DFT-HSE06 run on rutile (titanium dioxide), yttrium on the titanium site, overall spin moment 1 μB when the defect charge is 0, 0 μB when it is -1 (remark: depends on the cell's size; such energies were too low in their lab check) finished: vertical transition energy for radiative electron capture, initial charge state 0 = 1.72 eV
DD-r²SCAN run on wurtzite GaN [P63mc], Cd on Ga's site next to Cd on Ga's site, net spin 1 μB at charge -1 and 0 μB at charge -2 (remark: the pair isn't bound at some charges; such values missed their lab check) finished: vertical transition energy for radiative electron capture, initial charge state -1 = 1.64 eV, vertical photoionization energy for electron emission from charge state -2 = 2.50 eV, vertical emission energy for radiative hole capture at charge state -2 = 1.19 eV, optical ionization energy (vertical) for hole detrapping from charge -1 = 2.05 eV
HISS run on beta-gallium oxide [C2/m], tantalum on the gallium site, on Ga bonded to 6 O at 2.00 Å on average, magnetization 0 μB per cell at charge +2 and 1 μB per cell at charge +1 (remark: the host also self-traps holes; such values missed their lab check) finished: vertical emission energy for radiative hole capture at charge state +1 = 3.24 eV
DD-r²SCAN run on c-boron nitride, vanadium on the boron site, overall spin moment 0 μB when the defect charge is +2, 1 μB when it is +1 (remark: such values missed their lab check) finished: vertical transition energy for radiative electron capture, initial charge state +2 = 5.57 eV, optical ionization energy (vertical) for hole detrapping from charge +2 = 1.11 eV
HISS run on IGZO [P2/m], lithium on the zinc site complexed with nitrogen on the oxygen site, cations ordered, O site, first shell of 2 Ga + 2 Zn with mean distance 2.03 Å, m_tot = 0 μB at q = 0 and 1 μB at q = -1, metastable (not lowest-energy) state at q = 0 (remark: one charge is never the lowest (negative U); a lower electronic state was found; such values missed their lab check) finished: vertical transition energy for radiative electron capture, initial charge state 0 = 2.53 eV, optical ionization energy (vertical) for hole detrapping from charge 0 = 1.51 eV
DFT-r2SCAN run on HfZrO4 [Pc], Al on Zr's site next to interstitial H, net spin 1 μB at charge -1 and 0 μB at charge -2, in a metastable form at charge -2 (remark: one charge is never the lowest (negative U); one charge would lose its carrier to a band; the host also self-traps holes; such energies were too low in their lab check) finished: vertical emission energy for radiative hole capture at charge state -2 = 3.86 eV
DD-r²SCAN run on 4H-silicon carbide, scandium on the silicon site complexed with a carbon vacancy, hexagonal C site plus cubic (k) Si site, M(q = +1) = 0 μ_B, M(q = 0) = 1 μ_B (remark: such values missed their lab check) finished: vertical transition energy for radiative electron capture, initial charge state +1 = 1.39 eV, vertical photoionization energy for electron emission from charge state 0 = 2.37 eV, vertical emission energy for radiative hole capture at charge state 0 = 1.13 eV, optical ionization energy (vertical) for hole detrapping from charge +1 = 2.11 eV
DFT-HSE06 run on α-alumina [R-3c], tellurium on the oxygen site, net magnetization 1 μB (q = +3), 0 μB (q = +2), metastable geometry for q = +3 (remark: one charge is never the lowest (negative U); such energies were too low in their lab check) finished: vertical transition energy for radiative electron capture, initial charge state +3 = 4.60 eV, vertical photoionization energy for electron emission from charge state +2 = 7.24 eV, vertical emission energy for radiative hole capture at charge state +2 = 0.87 eV, optical ionization energy (vertical) for hole detrapping from charge +3 = 3.51 eV
DFT-HSE06 run on zinc-blende gallium arsenide [F-43m], zinc on the gallium site complexed with a gallium vacancy, overall spin moment 1 μB when the defect charge is -1, 0 μB when it is -2 (remark: the same atoms are lower as another defect; the spin is unsure; the pair isn't bound at some charges; such energies were too low in their lab check) finished: vertical transition energy for radiative electron capture, initial charge state -1 = 0.63 eV, optical ionization energy (vertical) for hole detrapping from charge -1 = 0.72 eV
HISS run on baddeleyite (zirconia), barium on the zirconium site, overall spin moment 1 μB when the defect charge is +1, 0 μB when it is 0 (remark: the same atoms are lower as another defect; such values missed their lab check) finished: vertical transition energy for radiative electron capture, initial charge state +1 = 3.41 eV
DFT-HSE06 run on cubic Y2O3 [Ia-3], Ni on Y's site, on the Y site with 6 O neighbours at a mean 2.28 Å, net spin 2 μB at charge -1 and 1 μB at charge -2, in a metastable form at charge -2 (remark: the host also self-traps holes; such energies were too low in their lab check) finished: vertical emission energy for radiative hole capture at charge state -2 = 2.90 eV
DFT-r2SCAN run on zircon-type hafnium silicate, nitrogen on the oxygen site, net magnetization 1 μB (q = +2), 0 μB (q = +1), metastable geometry for q = +1 (remark: one charge is never the lowest (negative U); the same atoms are lower as another defect; such energies were too low in their lab check) finished: vertical transition energy for radiative electron capture, initial charge state +2 = 4.11 eV, optical ionization energy (vertical) for hole detrapping from charge +2 = 1.88 eV